{"formula": "Si₉Ge₃N₁₆", "sg": "P1", "xc": "LDA", "remark": "doubtful: it includes the strain energy of another functional's geometry", "energy of mixing from Si3N4 and Ge3N4 in the P31c structure [meV/atom]": 1.566}